Compound; Symmetry; Case; Functional; Calculated bandgap energy [eV]; experimental value
Ga3AlAs4; Pmm2; -; r²SCAN+D3(BJ); 1.31; Ga0.75Al0.25As (alloy, F-43m): band gap 1.81 eV (film, 300 K, direct, reflectivity)
orthorhombic CaSrGaSi; Amm2; -; HSE06; 0.00; -
L21 MnFe2Si; -; shear strain of +3.6% between the [110] and [001] directions; GGA-PBEsol; 0.00; -
trigonal YScInN3; P3m1; -3% equibiaxial strain in (0001); MN15-L; 1.27; -